With PBEsol, we obtain for O4SbSc (I4_1md, #109) a calculated largest Eg near the Fermi energy of 1.225 eV and a calculated energy gap between occupied and unoccupied states of 1.225 eV.
With HSE06, we obtain for a neutral Se-site vacancy (site 1 of 5) in Pb7SSe5Te (Cm, #8) (42 atoms per supercell) a calculated largest Eg near the Fermi energy of 0.664 eV and a calculated energy gap between occupied and unoccupied states of 0.664 eV.